Relaxed structures from a DFT study of SiBrI2 adsorbed on Sc/Si-terminated ScSi(010) (axes c < a < b)

They can include metastable forms and reference structures, such as a clean host or a free molecule. Learned potentials proposed many of the starting structures, and made any amorphous part.

A slab (BrI2Sc32Si33), relaxed in rev-vdW-DF2 with the first 32 atoms held:
68
Lattice="10.8048 0 0 -0.896 10.7675 0 0 0 25" pbc="T T F"
Sc 0.619 0.673 6
Sc 6.022 0.673 6
Sc 3.096 3.365 6
Sc 8.499 3.365 6
Sc 0.171 6.057 6
Sc 5.574 6.057 6
Sc 2.648 8.749 6
Sc 8.051 8.749 6
Si 3.321 0.673 6.562
Si 8.723 0.673 6.562
Si 0.395 3.365 6.562
Si 5.798 3.365 6.562
Si 2.873 6.057 6.562
Si 8.275 6.057 6.562
Si -0.053 8.749 6.562
Si 5.35 8.749 6.562
Si 4.559 2.019 8.182
Si 9.961 2.019 8.182
Si 1.634 4.711 8.182
Si 7.036 4.711 8.182
Si 4.111 7.403 8.182
Si 9.514 7.403 8.182
Si 1.186 10.095 8.182
Si 6.588 10.095 8.182
Sc 1.858 2.019 8.744
Sc 7.26 2.019 8.744
Sc 4.335 4.711 8.744
Sc 9.738 4.711 8.744
Sc 1.41 7.403 8.744
Sc 6.812 7.403 8.744
Sc 3.887 10.095 8.744
Sc 9.289 10.095 8.744
Sc 9.952 2.023 10.931
Sc 1.635 4.707 10.941
Sc 7.038 4.708 10.934
Sc 4.114 7.397 10.929
Sc 9.515 7.405 10.938
Sc 1.182 10.098 10.941
Sc 6.587 10.094 10.949
Sc 4.554 2.019 10.95
Si 1.857 2.023 11.503
Si 7.251 2.016 11.503
Si 4.332 4.707 11.516
Si 9.742 4.718 11.493
Si 1.406 7.392 11.485
Si 6.818 7.398 11.504
Si 3.889 10.1 11.486
Si 9.288 10.095 11.499
Si 2.659 8.719 13.042
Si 0.589 0.701 13.108
Si 0.171 6.073 13.147
Si 5.586 6.051 13.142
Si 6.009 0.681 13.169
Si 3.091 3.355 13.167
Si 8.493 3.369 13.153
Si 8.072 8.751 13.161
Sc 8.715 0.676 13.593
Sc 0.383 3.377 13.588
Sc 5.796 3.362 13.598
Sc 8.285 6.058 13.588
Sc 5.332 8.756 13.605
Sc 3.294 0.616 13.666
Sc 2.883 6.077 13.696
Sc -0.002 8.791 13.666
Si 3.813 8.693 15.839
I 1.352 10.002 16.177
Br 2.784 6.476 16.382
I 4.817 9.265 18.129

A slab (BrI2Sc32Si33), relaxed in rev-vdW-DF2 with the first 32 atoms held:
68
Lattice="10.8048 0 0 -0.896 10.7675 0 0 0 25" pbc="T T F"
Sc 0.619 0.673 6
Sc 6.022 0.673 6
Sc 3.096 3.365 6
Sc 8.499 3.365 6
Sc 0.171 6.057 6
Sc 5.574 6.057 6
Sc 2.648 8.749 6
Sc 8.051 8.749 6
Si 3.321 0.673 6.562
Si 8.723 0.673 6.562
Si 0.395 3.365 6.562
Si 5.798 3.365 6.562
Si 2.873 6.057 6.562
Si 8.275 6.057 6.562
Si -0.053 8.749 6.562
Si 5.35 8.749 6.562
Si 4.559 2.019 8.182
Si 9.961 2.019 8.182
Si 1.634 4.711 8.182
Si 7.036 4.711 8.182
Si 4.111 7.403 8.182
Si 9.514 7.403 8.182
Si 1.186 10.095 8.182
Si 6.588 10.095 8.182
Sc 1.858 2.019 8.744
Sc 7.26 2.019 8.744
Sc 4.335 4.711 8.744
Sc 9.738 4.711 8.744
Sc 1.41 7.403 8.744
Sc 6.812 7.403 8.744
Sc 3.887 10.095 8.744
Sc 9.289 10.095 8.744
Sc 4.558 2.022 10.933
Sc 9.962 2.022 10.94
Sc 1.644 4.707 10.931
Sc 7.041 4.713 10.949
Sc 4.115 7.403 10.949
Sc 9.518 7.402 10.944
Sc 1.183 10.092 10.939
Sc 6.585 10.099 10.93
Si 1.854 2.011 11.494
Si 7.263 2.024 11.514
Si 4.345 4.713 11.503
Si 9.739 4.708 11.5
Si 1.412 7.403 11.498
Si 6.813 7.399 11.491
Si 3.881 10.099 11.502
Si 9.293 10.105 11.488
Si 0.62 0.656 13.149
Si 6.009 0.68 13.137
Si 0.204 6.028 13.104
Si 8.04 8.783 13.055
Si 3.103 3.36 13.153
Si 8.504 3.379 13.161
Si 5.585 6.048 13.171
Si 2.63 8.747 13.16
Sc 3.311 0.672 13.587
Sc 0.406 3.352 13.589
Sc 5.801 3.367 13.598
Sc 2.882 6.053 13.593
Sc 5.369 8.741 13.612
Sc 8.715 0.666 13.688
Sc 8.302 6.111 13.663
Sc -0.101 8.705 13.668
Si 6.835 8.622 15.893
I 9.366 7.43 16.171
I 8.737 0.336 16.587
Br 6.035 7.902 17.942

A slab (BrI2Sc32Si33), relaxed in rev-vdW-DF2 with the first 32 atoms held:
68
Lattice="10.8048 0 0 -0.896 10.7675 0 0 0 25" pbc="T T F"
Sc 0.619 0.673 6
Sc 6.022 0.673 6
Sc 3.096 3.365 6
Sc 8.499 3.365 6
Sc 0.171 6.057 6
Sc 5.574 6.057 6
Sc 2.648 8.749 6
Sc 8.051 8.749 6
Si 3.321 0.673 6.562
Si 8.723 0.673 6.562
Si 0.395 3.365 6.562
Si 5.798 3.365 6.562
Si 2.873 6.057 6.562
Si 8.275 6.057 6.562
Si -0.053 8.749 6.562
Si 5.35 8.749 6.562
Si 4.559 2.019 8.182
Si 9.961 2.019 8.182
Si 1.634 4.711 8.182
Si 7.036 4.711 8.182
Si 4.111 7.403 8.182
Si 9.514 7.403 8.182
Si 1.186 10.095 8.182
Si 6.588 10.095 8.182
Sc 1.858 2.019 8.744
Sc 7.26 2.019 8.744
Sc 4.335 4.711 8.744
Sc 9.738 4.711 8.744
Sc 1.41 7.403 8.744
Sc 6.812 7.403 8.744
Sc 3.887 10.095 8.744
Sc 9.289 10.095 8.744
Sc 4.561 2.019 10.938
Sc 9.966 2.01 10.932
Sc 1.63 4.711 10.941
Sc 7.04 4.707 10.941
Sc 4.105 7.404 10.928
Sc 1.183 10.095 10.934
Sc 6.588 10.093 10.949
Sc 9.513 7.397 10.95
Si 1.865 2.023 11.493
Si 7.26 2.018 11.499
Si 4.325 4.705 11.485
Si 9.741 4.71 11.504
Si 1.406 7.399 11.516
Si 6.817 7.406 11.486
Si 3.882 10.099 11.504
Si 9.287 10.084 11.504
Si 5.543 6.064 13.041
Si 8.528 3.337 13.109
Si 3.112 3.365 13.147
Si 2.641 8.759 13.142
Si 0.624 0.667 13.153
Si 6.021 0.694 13.16
Si 0.161 6.05 13.167
Si 8.059 8.736 13.17
Sc 3.32 0.682 13.588
Sc 8.726 0.664 13.593
Sc 0.409 3.353 13.588
Sc -0.056 8.746 13.598
Sc 5.357 8.731 13.604
Sc 5.835 3.419 13.665
Sc 8.22 6.026 13.665
Sc 2.891 6.067 13.695
Si 5.416 7.202 15.833
I 6.93 4.868 16.181
Br 3.299 5.993 16.378
I 5.893 8.273 18.118

A slab (BrI2Sc32Si33), relaxed in rev-vdW-DF2 with the first 32 atoms held:
68
Lattice="10.8048 0 0 -0.896 10.7675 0 0 0 25" pbc="T T F"
Sc 0.619 0.673 6
Sc 6.022 0.673 6
Sc 3.096 3.365 6
Sc 8.499 3.365 6
Sc 0.171 6.057 6
Sc 5.574 6.057 6
Sc 2.648 8.749 6
Sc 8.051 8.749 6
Si 3.321 0.673 6.562
Si 8.723 0.673 6.562
Si 0.395 3.365 6.562
Si 5.798 3.365 6.562
Si 2.873 6.057 6.562
Si 8.275 6.057 6.562
Si -0.053 8.749 6.562
Si 5.35 8.749 6.562
Si 4.559 2.019 8.182
Si 9.961 2.019 8.182
Si 1.634 4.711 8.182
Si 7.036 4.711 8.182
Si 4.111 7.403 8.182
Si 9.514 7.403 8.182
Si 1.186 10.095 8.182
Si 6.588 10.095 8.182
Sc 1.858 2.019 8.744
Sc 7.26 2.019 8.744
Sc 4.335 4.711 8.744
Sc 9.738 4.711 8.744
Sc 1.41 7.403 8.744
Sc 6.812 7.403 8.744
Sc 3.887 10.095 8.744
Sc 9.289 10.095 8.744
Sc 9.957 1.995 10.915
Sc 1.633 4.71 10.935
Sc 7.006 4.708 10.946
Sc 4.133 7.408 10.915
Sc 1.185 10.123 10.946
Sc 6.596 10.086 10.941
Sc 4.553 2.023 10.953
Sc 9.509 7.405 10.954
Si 1.849 2.035 11.511
Si 7.251 2.01 11.498
Si 4.317 4.717 11.511
Si 9.698 4.677 11.46
Si 1.439 7.444 11.459
Si 6.826 7.399 11.534
Si 3.894 10.103 11.498
Si 9.293 10.081 11.534
Si 0.161 6.065 12.901
Si 0.589 0.73 13.106
Si 3.124 3.338 13.116
Si 8.524 3.323 13.085
Si 5.514 6.081 13.106
Si 2.691 8.725 13.085
Si 6.013 0.679 13.167
Si 8.071 8.73 13.211
Sc 8.723 0.67 13.605
Sc 5.352 8.748 13.604
Sc 3.28 0.625 13.737
Sc 5.841 3.408 13.736
Sc 0.41 3.463 13.721
Sc 2.775 6.032 13.721
Sc 8.23 5.95 13.815
Sc 0.049 8.802 13.815
Si -0.21 6.408 15.144
Br 1.614 4.728 15.975
I 6.854 4.545 16.191
I 1.333 10.287 16.191

A slab (BrI2Sc32Si33), relaxed in rev-vdW-DF2 with the first 32 atoms held:
68
Lattice="10.8048 0 0 -0.896 10.7675 0 0 0 25" pbc="T T F"
Sc 0.619 0.673 6
Sc 6.022 0.673 6
Sc 3.096 3.365 6
Sc 8.499 3.365 6
Sc 0.171 6.057 6
Sc 5.574 6.057 6
Sc 2.648 8.749 6
Sc 8.051 8.749 6
Si 3.321 0.673 6.562
Si 8.723 0.673 6.562
Si 0.395 3.365 6.562
Si 5.798 3.365 6.562
Si 2.873 6.057 6.562
Si 8.275 6.057 6.562
Si -0.053 8.749 6.562
Si 5.35 8.749 6.562
Si 4.559 2.019 8.182
Si 9.961 2.019 8.182
Si 1.634 4.711 8.182
Si 7.036 4.711 8.182
Si 4.111 7.403 8.182
Si 9.514 7.403 8.182
Si 1.186 10.095 8.182
Si 6.588 10.095 8.182
Sc 1.858 2.019 8.744
Sc 7.26 2.019 8.744
Sc 4.335 4.711 8.744
Sc 9.738 4.711 8.744
Sc 1.41 7.403 8.744
Sc 6.812 7.403 8.744
Sc 3.887 10.095 8.744
Sc 9.289 10.095 8.744
Sc 4.566 2.012 10.93
Sc 9.961 2.025 10.941
Sc 1.634 4.709 10.943
Sc 7.041 4.713 10.943
Sc 4.107 7.401 10.94
Sc 9.511 7.407 10.936
Sc 1.183 10.089 10.941
Sc 6.584 10.098 10.937
Si 1.86 2.013 11.489
Si 7.261 2.024 11.511
Si 4.342 4.708 11.491
Si 9.738 4.71 11.504
Si 1.411 7.401 11.502
Si 6.805 7.402 11.494
Si 3.883 10.092 11.508
Si 9.289 10.104 11.494
Si 0.614 0.686 13.144
Si 6.024 0.671 13.146
Si 3.121 3.339 13.069
Si 0.152 6.076 13.126
Si 5.562 6.06 13.144
Si 8.509 3.37 13.168
Si 2.645 8.735 13.162
Si 8.046 8.754 13.156
Sc 3.317 0.677 13.643
Sc 8.728 0.675 13.584
Sc 0.438 3.393 13.65
Sc 2.851 6.014 13.645
Sc 8.265 6.064 13.586
Sc 5.348 8.744 13.584
Sc -0.058 8.761 13.587
Sc 5.784 3.366 13.66
I 1.738 4.699 16.235
Br 5.59 3.705 16.407
I 3.028 0.782 16.584
Si 3.57 3.168 17.648
